When an isolated system of one neutral xenon atom and one neutral rhenium atom (energies in the center-of-mass system, collision at zero impact parameter, lowest state found) is calculated with scalar-relativistic LDA (remark: not checked against measurements), the minimum internuclear distance at a collision energy of 300 eV is 1.015 Å, the minimum internuclear distance at a collision energy of 1000 eV is 0.758 Å and the minimum internuclear distance at a collision energy of 3000 eV is 0.558 Å. We ran transition-state theory with Eckart tunneling on CCSD(T)//ωB97X-D3(BJ) on the gas-phase abstraction MoO2Cl2 + H → MoO2Cl + HCl (remark: not checked against measurements; a lower saddle may exist; its basis overbinds saddles with such heavy atoms, so the barrier is probably too low) and found that its base-10 logarithm of the limiting high-pressure rate constant k$_∞$ in cm³ molecule⁻¹ s⁻¹ at 100 °C is -12.8, its base-10 logarithm of the limiting high-pressure rate constant k$_∞$ in cm³ molecule⁻¹ s⁻¹ at 200 °C is -12.3, its base-10 logarithm of the limiting high-pressure rate constant k$_∞$ in cm³ molecule⁻¹ s⁻¹ at 300 °C is -12.0 and its base-10 logarithm of the limiting high-pressure rate constant k$_∞$ in cm³ molecule⁻¹ s⁻¹ at 400 °C is -11.7. When the reaction Si(SiH$_3$)F(g) + e⁻ → Si(SiH$_3$)⁺(g) + F(g) + 2e⁻ is calculated with ωB97M-V//ωB97X-D3(BJ) (remark: not checked against measurements), the thermodynamic threshold (T = 0 K) is 13.53 eV. We ran r2SCAN+rVV10//rev-vdW-DF2 on *CH$_3$N(CH$_3$)CH$_2$CHN(CH$_2$)CH$_3$ → *CH$_3$N(CH$_3$)CH$_2$CN(CH$_2$)CH$_3$ + *H on NiSi$_2$(111) (Si-terminated) (remark: the same calculation in rev-vdW-DF2 missed its lab check) and found that its activation barrier relative to the adsorbed reactant is 0.91 eV.